Relaxed structures from a DFT study of interstitial B at the C core of the Frank partial of vacancy type in SiC (P63mc)

They can include metastable forms and reference structures, such as a clean host or a free molecule. Learned potentials proposed many of the starting structures, and made any amorphous part.

The defect in the dipole's cell (BC360Si360, net moment 1 μB), relaxed in r2SCAN:
721
Lattice="15.9459 -19.0004 0.0069 16.0182 19.0004 0.1043 0 0 12.3107" pbc="T T T"
C 21.255 -8.984 0.05
Si 19.475 -8.425 0.046
C 14.205 -6.493 0.034
C 19.486 -6.54 0.063
Si 15.989 -5.93 0.054
Si 21.241 -5.86 0.068
C 16.043 -4.06 0.083
C 21.259 -3.995 0.085
Si 17.805 -3.436 0.094
Si 12.575 -3.35 0.068
C 17.888 -1.565 0.131
C 12.75 -1.527 0.133
Si 16.149 -0.938 0.133
Si 21.365 -0.913 0.139
C 8.977 2.875 0.095
C 14.292 3.405 0.132
C 19.491 3.419 0.14
Si 10.733 3.745 0.12
Si 21.247 3.986 0.136
Si 16.031 4.053 0.13
C 10.685 5.604 0.096
Si 7.113 5.759 0.061
C 21.273 5.845 0.099
C 16.008 5.927 0.108
Si 12.456 6.373 0.1
Si 17.769 6.567 0.104
C 7.125 7.665 0.059
C 12.468 8.251 0.084
C 17.768 8.459 0.085
Si 10.66 8.682 0.075
Si 15.992 9.076 0.083
Si 11.054 -0.884 0.16
C 11.091 0.911 0.206
C 16.135 0.927 0.163
Si 9.269 1.045 0.241
Si 14.399 1.545 0.165
Si 19.542 1.549 0.202
C 21.278 0.915 0.289
B 7.377 -1.068 0.372
C 25.26 0.46 1.344
C 16.772 -16.746 1.495
C 18.608 -14.183 1.539
C 13.229 -14.04 1.508
Si 15.026 -13.485 1.524
C 15.041 -11.568 1.546
C 9.731 -11.11 1.516
Si 13.286 -10.827 1.536
C 13.272 -8.937 1.549
C 7.951 -8.41 1.5
Si 11.521 -8.163 1.531
C 11.534 -6.283 1.541
C 6.167 -5.72 1.487
Si 8.009 -5.37 1.488
C 8.068 -3.551 1.453
C 2.628 -2.901 1.469
Si 4.46 -2.31 1.464
Si 24.234 -1.104 1.534
C 4.442 -0.34 1.506
Si 0.771 0.329 1.456
Si 27.184 0.53 1.484
Si 2.649 2.895 1.507
Si 20.391 -13.481 1.558
C 20.395 -11.562 1.575
Si 18.602 -10.981 1.565
C 18.599 -9.085 1.579
C 23.927 -8.741 1.597
Si 16.831 -8.452 1.572
Si 22.121 -8.297 1.593
C 16.85 -6.564 1.592
C 22.123 -6.43 1.604
Si 18.615 -5.932 1.604
Si 13.351 -5.841 1.575
Si 23.871 -5.708 1.596
C 18.655 -4.061 1.628
C 13.415 -3.993 1.61
C 23.849 -3.888 1.592
Si 15.197 -3.421 1.627
Si 20.404 -3.402 1.632
Si 9.861 -3.075 1.569
Si 25.503 -2.976 1.589
C 29.11 -2.935 1.57
C 30.882 -0.305 1.553
C 6.306 2.39 1.571
C 27.361 2.518 1.568
Si 29.182 3.026 1.587
Si 8.029 3.321 1.63
Si 23.875 3.795 1.574
C 8.021 5.228 1.612
C 23.93 5.64 1.586
C 13.368 5.837 1.643
C 18.639 5.928 1.647
Si 25.752 5.995 1.602
Si 9.772 6.098 1.63
Si 15.123 6.533 1.643
Si 20.413 6.502 1.637
C 9.796 7.982 1.616
Si 7.981 8.382 1.599
C 15.123 8.42 1.625
C 20.416 8.382 1.619
Si 23.993 8.705 1.606
Si 13.329 8.938 1.62
Si 18.654 9.069 1.623
C 13.321 10.839 1.602
C 18.641 10.966 1.611
Si 11.513 11.298 1.597
Si 22.197 11.382 1.606
Si 16.859 11.63 1.604
C 11.499 13.213 1.586
C 16.842 13.554 1.59
Si 13.22 14.087 1.581
Si 18.639 14.168 1.587
Si 14.97 16.755 1.565
C 15.299 -1.558 1.671
C 20.5 -1.543 1.672
C 10.049 -1.231 1.701
Si 13.574 -0.925 1.683
Si 18.742 -0.937 1.676
C 13.579 0.919 1.712
C 18.702 0.927 1.731
Si 11.837 1.496 1.741
Si 16.964 1.56 1.703
C 11.672 3.314 1.671
C 16.895 3.436 1.672
C 22.09 3.357 1.68
Si 13.406 3.984 1.667
Si 18.64 4.052 1.674
C 8.88 -0.122 1.808
C 7.476 -0.783 1.875
Si 22.169 1.513 1.867
Si 6.116 0.488 2.046
Si 7.242 -2.577 2.826
Si 24.478 1.272 2.829
C 14.032 -16.692 3.019
Si 15.861 -16.092 3.037
Si 12.379 -13.302 3.05
C 8.862 -6.023 3.041
Si 5.327 -4.955 3.016
C 5.372 -2.987 2.988
C 1.652 -0.321 3.006
C 28.054 -0.272 3.047
Si 3.459 0.313 3.023
C 15.906 -14.167 3.061
Si 17.703 -13.541 3.079
C 17.714 -11.624 3.099
C 12.385 -11.391 3.071
Si 15.94 -10.965 3.09
Si 21.259 -10.866 3.123
Si 10.64 -10.585 3.059
C 15.938 -9.071 3.105
C 21.254 -8.982 3.128
C 10.612 -8.7 3.067
Si 14.182 -8.369 3.094
Si 19.474 -8.424 3.123
Si 24.801 -8.037 3.136
Si 8.861 -7.896 3.05
C 14.206 -6.493 3.114
C 19.486 -6.539 3.141
C 24.804 -6.167 3.134
Si 15.989 -5.929 3.133
Si 21.241 -5.86 3.145
Si 10.679 -5.602 3.085
Si 26.525 -5.269 3.131
C 10.735 -3.739 3.12
Si 22.997 -3.314 3.13
C 26.496 -3.34 3.126
Si 28.158 -2.335 3.104
C 23.163 -1.419 3.104
Si 29.949 0.356 3.089
C 3.552 2.264 3.053
Si 5.352 3.026 3.095
C 24.695 3.089 3.092
Si 26.54 3.321 3.116
C 5.351 4.946 3.104
C 26.599 5.241 3.139
Si 7.108 5.769 3.141
Si 23.072 6.321 3.137
C 7.123 7.671 3.137
C 23.075 8.192 3.145
C 10.665 10.563 3.137
C 21.303 10.83 3.149
C 15.975 10.979 3.145
Si 14.175 11.549 3.139
Si 19.542 11.582 3.143
C 14.147 13.491 3.124
C 19.536 13.507 3.128
Si 15.927 14.185 3.124
C 15.894 16.114 3.109
Si 17.712 16.75 3.109
C 16.043 -4.06 3.162
C 21.26 -3.995 3.163
Si 12.569 -3.352 3.154
Si 17.805 -3.436 3.172
C 17.887 -1.564 3.209
C 12.717 -1.526 3.224
Si 16.147 -0.937 3.212
Si 21.367 -0.913 3.216
C 16.133 0.928 3.24
Si 14.396 1.545 3.242
C 8.963 2.844 3.181
C 14.293 3.406 3.208
C 19.493 3.419 3.217
Si 10.72 3.734 3.2
Si 21.248 3.986 3.214
Si 16.031 4.053 3.207
C 10.679 5.598 3.174
C 21.274 5.845 3.178
C 16.008 5.927 3.185
Si 12.452 6.369 3.178
Si 17.768 6.567 3.183
C 12.466 8.249 3.162
C 17.767 8.459 3.165
Si 10.659 8.682 3.153
Si 21.32 8.943 3.157
Si 15.991 9.075 3.161
Si 11.006 -0.896 3.25
C 11.029 0.897 3.287
Si 9.197 0.976 3.343
Si 19.545 1.55 3.279
C 21.281 0.915 3.366
Si 6.055 0.471 4.403
C 25.26 0.46 4.422
Si 7.986 -5.245 4.532
C 8.018 -3.334 4.456
C 2.621 -2.899 4.539
Si 4.445 -2.283 4.532
C 16.758 -16.745 4.579
C 18.601 -14.177 4.621
C 13.228 -14.039 4.587
Si 15.025 -13.485 4.603
Si 20.38 -13.466 4.649
C 15.041 -11.568 4.624
C 9.73 -11.109 4.595
Si 18.599 -10.976 4.645
Si 13.286 -10.826 4.614
C 13.272 -8.936 4.627
C 7.944 -8.41 4.584
Si 11.522 -8.16 4.612
C 11.537 -6.281 4.625
C 6.175 -5.681 4.56
Si 9.834 -3.028 4.649
C 29.107 -2.936 4.649
Si 24.234 -1.104 4.612
C 4.33 -0.336 4.569
C 30.866 -0.307 4.64
Si 0.743 0.329 4.55
Si 27.183 0.529 4.563
C 6.267 2.433 4.647
C 27.361 2.518 4.647
Si 2.632 2.901 4.593
Si 14.963 16.753 4.646
C 20.39 -11.552 4.659
C 18.597 -9.082 4.657
C 23.927 -8.739 4.675
Si 16.83 -8.45 4.65
Si 22.121 -8.295 4.671
C 16.851 -6.564 4.669
C 22.122 -6.429 4.682
Si 18.616 -5.932 4.681
Si 13.352 -5.84 4.655
Si 23.87 -5.707 4.674
C 18.656 -4.061 4.705
C 13.415 -3.992 4.691
C 23.85 -3.888 4.67
Si 15.196 -3.42 4.705
Si 20.405 -3.402 4.709
Si 25.503 -2.976 4.667
C 15.293 -1.556 4.747
C 20.502 -1.543 4.748
Si 29.18 3.025 4.666
Si 8.014 3.322 4.703
C 11.673 3.312 4.742
C 16.898 3.437 4.748
Si 23.875 3.795 4.652
Si 13.406 3.984 4.741
C 8.017 5.23 4.688
C 23.931 5.64 4.665
C 13.368 5.836 4.72
C 18.639 5.928 4.725
Si 25.752 5.996 4.681
Si 9.769 6.099 4.706
Si 15.123 6.533 4.72
Si 20.413 6.503 4.715
C 9.794 7.983 4.693
Si 7.98 8.384 4.677
C 15.122 8.42 4.703
C 20.416 8.384 4.698
Si 23.991 8.707 4.688
Si 13.328 8.938 4.698
Si 18.655 9.074 4.699
C 13.32 10.838 4.68
C 18.643 10.975 4.685
Si 11.512 11.298 4.674
Si 22.206 11.404 4.681
Si 16.859 11.632 4.681
C 11.498 13.213 4.664
C 16.843 13.554 4.665
Si 13.218 14.085 4.659
Si 18.64 14.176 4.662
C 9.957 -1.194 4.811
Si 13.566 -0.922 4.759
Si 18.744 -0.937 4.752
C 13.566 0.922 4.781
C 18.705 0.927 4.806
Si 11.818 1.494 4.808
Si 16.969 1.561 4.777
C 22.091 3.357 4.758
Si 18.642 4.053 4.751
Si 22.17 1.513 4.945
C 8.736 -0.076 4.968
C 7.256 -0.535 5.463
Si 7.175 -2.484 5.918
Si 24.478 1.272 5.907
C 14.028 -16.691 6.101
Si 15.856 -16.091 6.12
C 15.903 -14.166 6.142
Si 12.378 -13.3 6.128
C 12.383 -11.388 6.149
Si 10.636 -10.577 6.136
C 10.604 -8.687 6.143
Si 8.851 -7.861 6.115
C 8.843 -5.959 6.091
Si 5.321 -4.942 6.091
C 5.348 -2.988 6.058
C 1.659 -0.317 6.092
C 28.052 -0.272 6.129
Si 3.474 0.324 6.094
C 3.546 2.267 6.131
Si 17.698 -13.539 6.16
C 17.712 -11.622 6.179
Si 15.938 -10.963 6.169
Si 21.258 -10.861 6.203
C 15.938 -9.07 6.183
C 21.254 -8.979 6.206
Si 14.183 -8.369 6.172
Si 19.474 -8.422 6.202
Si 24.801 -8.036 6.214
C 14.208 -6.493 6.191
C 19.486 -6.538 6.218
C 24.804 -6.166 6.212
Si 15.991 -5.929 6.21
Si 21.241 -5.86 6.223
Si 10.673 -5.581 6.156
Si 26.524 -5.268 6.21
C 16.045 -4.06 6.238
C 21.261 -3.995 6.241
C 10.724 -3.716 6.19
Si 17.806 -3.436 6.249
Si 12.563 -3.343 6.227
Si 22.998 -3.314 6.208
C 26.496 -3.34 6.205
Si 28.157 -2.335 6.183
C 23.163 -1.419 6.182
Si 29.944 0.355 6.174
C 8.975 2.863 6.248
Si 5.352 3.003 6.164
C 24.695 3.089 6.17
Si 26.54 3.321 6.194
C 5.348 4.939 6.186
C 26.599 5.242 6.217
C 10.683 5.602 6.249
Si 7.104 5.769 6.218
Si 23.071 6.321 6.215
C 7.121 7.672 6.214
C 23.073 8.192 6.223
C 12.467 8.251 6.24
C 17.768 8.462 6.24
Si 10.659 8.682 6.23
Si 21.321 8.951 6.232
Si 15.991 9.077 6.238
C 10.664 10.564 6.215
C 21.306 10.843 6.222
C 15.976 10.98 6.222
Si 14.176 11.55 6.216
Si 19.542 11.587 6.22
C 14.149 13.492 6.201
C 19.535 13.511 6.203
Si 15.929 14.187 6.201
C 15.897 16.116 6.187
Si 17.717 16.755 6.187
C 17.889 -1.564 6.284
C 12.704 -1.516 6.295
Si 10.991 -0.878 6.326
Si 16.151 -0.936 6.284
Si 21.367 -0.913 6.294
C 16.138 0.929 6.309
Si 14.402 1.548 6.306
C 14.296 3.408 6.281
C 19.492 3.419 6.295
Si 10.729 3.741 6.271
Si 21.247 3.986 6.292
Si 16.034 4.055 6.282
C 21.273 5.845 6.255
C 16.01 5.928 6.262
Si 12.455 6.372 6.254
Si 17.769 6.569 6.259
C 11.035 0.912 6.367
C 21.281 0.915 6.444
Si 9.207 1.01 6.429
Si 19.545 1.55 6.357
Si 6.299 0.288 7.368
C 8.006 -3.3 7.534
C 25.259 0.461 7.501
C 6.174 -5.672 7.635
Si 7.98 -5.22 7.605
C 2.631 -2.895 7.619
Si 4.46 -2.293 7.599
C 4.462 -0.336 7.566
Si 0.76 0.33 7.631
Si 27.182 0.53 7.643
C 16.761 -16.744 7.659
C 18.601 -14.177 7.699
C 13.228 -14.038 7.665
Si 15.024 -13.484 7.682
Si 20.38 -13.464 7.721
C 15.04 -11.567 7.703
C 20.39 -11.55 7.737
C 9.729 -11.106 7.671
Si 18.599 -10.975 7.724
Si 13.284 -10.825 7.692
C 18.597 -9.081 7.735
C 13.27 -8.934 7.704
C 7.946 -8.399 7.651
Si 16.831 -8.45 7.728
Si 22.121 -8.295 7.75
Si 11.52 -8.155 7.685
C 16.851 -6.563 7.747
C 11.533 -6.274 7.694
Si 13.351 -5.838 7.727
C 23.849 -3.888 7.749
Si 9.831 -3.013 7.726
Si 25.502 -2.976 7.746
C 29.11 -2.935 7.728
Si 24.234 -1.104 7.69
C 30.875 -0.305 7.723
C 6.319 2.342 7.656
C 27.36 2.518 7.726
Si 2.635 2.9 7.666
Si 29.18 3.026 7.746
Si 23.875 3.795 7.729
C 23.931 5.64 7.742
C 11.499 13.213 7.742
C 16.846 13.557 7.742
Si 13.219 14.087 7.737
Si 18.645 14.177 7.74
Si 14.969 16.755 7.725
C 23.927 -8.739 7.753
C 22.123 -6.429 7.76
Si 18.616 -5.932 7.759
Si 23.87 -5.707 7.752
C 18.657 -4.061 7.783
C 13.415 -3.99 7.761
Si 15.198 -3.42 7.779
Si 20.405 -3.402 7.787
C 15.302 -1.557 7.816
C 20.502 -1.542 7.826
Si 13.578 -0.919 7.824
Si 18.744 -0.937 7.828
C 13.594 0.923 7.845
Si 8.031 3.324 7.764
C 11.684 3.322 7.813
C 16.896 3.437 7.825
C 22.091 3.357 7.835
Si 13.414 3.99 7.816
Si 18.641 4.053 7.828
C 8.02 5.232 7.761
C 13.372 5.841 7.796
C 18.639 5.929 7.801
Si 25.751 5.997 7.757
Si 9.773 6.1 7.781
Si 15.125 6.535 7.797
Si 20.413 6.504 7.791
C 9.795 7.984 7.77
Si 7.981 8.384 7.754
C 15.123 8.421 7.78
C 20.416 8.386 7.772
Si 23.992 8.713 7.76
Si 13.329 8.94 7.775
Si 18.655 9.076 7.775
C 13.321 10.84 7.758
C 18.644 10.976 7.761
Si 11.513 11.298 7.752
Si 22.207 11.412 7.757
Si 16.86 11.633 7.758
C 9.976 -1.181 7.895
C 18.703 0.927 7.883
Si 11.859 1.506 7.867
Si 16.966 1.561 7.853
Si 22.169 1.513 8.023
C 8.781 -0.062 8.072
C 7.315 -0.535 8.663
Si 7.196 -2.496 9.042
Si 24.477 1.273 8.986
C 5.362 -2.992 9.14
Si 3.567 0.323 9.144
C 14.032 -16.69 9.179
Si 15.862 -16.091 9.198
C 15.905 -14.166 9.22
Si 17.702 -13.542 9.238
Si 12.378 -13.3 9.206
C 12.383 -11.388 9.226
Si 15.939 -10.964 9.247
Si 10.637 -10.578 9.212
C 10.606 -8.69 9.218
Si 14.183 -8.368 9.248
Si 8.855 -7.869 9.184
C 8.85 -5.977 9.152
Si 10.675 -5.583 9.229
Si 5.326 -4.948 9.172
C 1.72 -0.316 9.156
C 28.055 -0.271 9.207
C 3.572 2.26 9.193
Si 5.37 2.982 9.192
C 24.694 3.09 9.248
C 5.362 4.922 9.238
C 17.713 -11.624 9.257
Si 21.26 -10.865 9.28
C 15.938 -9.071 9.26
C 21.254 -8.981 9.285
Si 19.475 -8.424 9.28
Si 24.802 -8.037 9.292
C 14.207 -6.493 9.266
C 19.486 -6.539 9.297
C 24.804 -6.166 9.29
Si 15.99 -5.929 9.286
Si 21.241 -5.859 9.301
Si 26.525 -5.268 9.288
C 16.044 -4.06 9.314
C 21.26 -3.995 9.319
C 10.727 -3.718 9.26
Si 17.806 -3.436 9.326
Si 12.569 -3.345 9.3
Si 22.997 -3.314 9.286
C 26.497 -3.339 9.282
Si 28.16 -2.334 9.261
C 23.162 -1.418 9.26
Si 29.952 0.356 9.253
C 8.996 2.885 9.317
Si 26.539 3.322 9.272
Si 10.745 3.752 9.346
C 26.598 5.242 9.294
C 10.689 5.608 9.326
Si 7.109 5.767 9.29
C 21.273 5.846 9.332
C 16.009 5.928 9.34
Si 23.072 6.322 9.29
Si 12.459 6.375 9.332
Si 17.769 6.568 9.336
C 7.123 7.669 9.29
C 23.074 8.194 9.296
C 12.469 8.253 9.317
C 17.767 8.46 9.316
Si 10.66 8.683 9.308
Si 21.32 8.948 9.306
Si 15.992 9.077 9.316
C 10.665 10.564 9.292
C 21.306 10.839 9.296
C 15.976 10.981 9.299
Si 14.177 11.552 9.294
Si 19.542 11.584 9.297
C 14.151 13.494 9.278
C 19.537 13.509 9.282
Si 15.933 14.19 9.278
C 15.909 16.12 9.265
Si 17.736 16.756 9.266
C 17.89 -1.565 9.361
C 12.741 -1.522 9.362
Si 11.044 -0.875 9.388
Si 16.153 -0.937 9.36
Si 21.366 -0.913 9.372
C 11.117 0.918 9.418
C 16.139 0.928 9.389
Si 14.404 1.547 9.387
Si 19.542 1.55 9.435
C 14.295 3.407 9.361
C 19.491 3.419 9.373
Si 21.247 3.986 9.369
Si 16.033 4.054 9.361
C 21.278 0.915 9.522
Si 9.321 1.064 9.464
Si 6.339 0.427 10.419
C 8.029 -3.388 10.607
C 25.259 0.461 10.578
C 16.778 -16.746 10.733
C 13.228 -14.038 10.742
C 9.73 -11.108 10.748
C 7.948 -8.408 10.725
C 6.173 -5.697 10.714
Si 7.995 -5.28 10.673
C 2.647 -2.893 10.701
Si 4.492 -2.311 10.687
C 4.54 -0.332 10.664
Si 0.795 0.33 10.701
Si 27.182 0.53 10.719
C 6.313 2.392 10.709
Si 2.657 2.891 10.741
C 18.611 -14.187 10.774
Si 15.025 -13.484 10.759
Si 20.397 -13.492 10.795
C 15.04 -11.568 10.78
C 20.397 -11.568 10.812
Si 18.604 -10.983 10.8
Si 13.285 -10.826 10.769
C 18.6 -9.086 10.812
C 13.271 -8.936 10.781
C 23.927 -8.741 10.83
Si 16.832 -8.452 10.805
Si 22.122 -8.296 10.827
Si 11.521 -8.16 10.761
C 16.851 -6.565 10.824
C 22.123 -6.43 10.838
C 11.535 -6.28 10.768
Si 18.616 -5.932 10.837
Si 13.352 -5.84 10.804
Si 23.87 -5.707 10.829
C 13.417 -3.992 10.837
C 23.849 -3.888 10.826
Si 9.844 -3.02 10.801
Si 25.502 -2.976 10.823
C 29.114 -2.933 10.804
Si 24.233 -1.104 10.768
C 30.895 -0.304 10.794
C 27.361 2.519 10.803
Si 29.181 3.027 10.822
Si 8.038 3.33 10.838
Si 23.874 3.796 10.807
C 8.024 5.233 10.837
C 23.93 5.64 10.819
Si 25.751 5.996 10.835
C 9.796 7.984 10.848
Si 7.982 8.382 10.832
C 20.416 8.383 10.848
Si 23.993 8.708 10.836
C 13.322 10.84 10.836
C 18.641 10.967 10.834
Si 11.514 11.298 10.83
Si 22.205 11.395 10.834
Si 16.86 11.632 10.835
C 11.5 13.214 10.82
C 16.846 13.558 10.819
Si 13.221 14.088 10.814
Si 18.646 14.173 10.819
Si 14.976 16.757 10.801
C 18.655 -4.061 10.861
Si 15.199 -3.421 10.856
Si 20.404 -3.402 10.865
C 15.309 -1.558 10.896
C 20.5 -1.543 10.904
C 10.048 -1.185 10.94
Si 13.587 -0.922 10.905
Si 18.742 -0.937 10.907
C 13.597 0.921 10.934
Si 16.964 1.559 10.934
C 11.68 3.319 10.899
C 16.894 3.436 10.905
C 22.09 3.357 10.913
Si 13.412 3.987 10.898
Si 18.64 4.052 10.907
C 13.371 5.839 10.875
C 18.638 5.928 10.879
Si 9.776 6.101 10.86
Si 15.125 6.534 10.875
Si 20.413 6.502 10.868
C 15.124 8.421 10.858
Si 13.33 8.94 10.853
Si 18.654 9.07 10.851
C 8.968 0.006 10.992
C 18.701 0.927 10.963
Si 11.862 1.503 10.961
Si 22.168 1.513 11.101
C 7.609 -0.143 11.555
Si 24.477 1.273 12.063
C 8.857 -6.008 12.238
C 5.313 -3.092 12.233
Si 7.206 -2.907 12.21
C 1.735 -0.316 12.234
Si 3.598 0.326 12.244
C 14.035 -16.69 12.252
Si 15.865 -16.092 12.27
C 15.907 -14.167 12.294
Si 17.705 -13.544 12.312
Si 12.378 -13.301 12.283
C 17.714 -11.627 12.332
C 12.384 -11.39 12.303
Si 15.94 -10.965 12.323
Si 10.64 -10.583 12.29
C 15.939 -9.072 12.338
C 10.611 -8.698 12.296
Si 14.183 -8.369 12.326
Si 8.86 -7.889 12.263
Si 10.678 -5.598 12.305
Si 5.291 -5.012 12.256
C 10.738 -3.734 12.333
Si 28.16 -2.334 12.337
C 23.161 -1.419 12.338
C 28.057 -0.271 12.28
Si 29.954 0.356 12.322
C 3.586 2.255 12.279
Si 5.393 2.941 12.301
C 24.694 3.09 12.325
Si 26.54 3.321 12.349
C 5.373 4.899 12.329
C 15.91 16.12 12.342
Si 17.739 16.757 12.342
Si 21.263 -10.868 12.355
Si 24.802 -8.037 12.37
C 24.805 -6.167 12.367
Si 26.526 -5.268 12.365
Si 22.997 -3.314 12.364
C 26.497 -3.339 12.359
C 26.598 5.242 12.371
Si 23.072 6.321 12.369
C 23.075 8.192 12.375
Si 21.319 8.941 12.385
C 10.665 10.563 12.37
C 21.301 10.828 12.374
C 15.977 10.98 12.377
Si 14.177 11.551 12.372
Si 19.529 11.565 12.376
C 14.152 13.494 12.356
C 19.511 13.474 12.362
Si 15.934 14.189 12.356
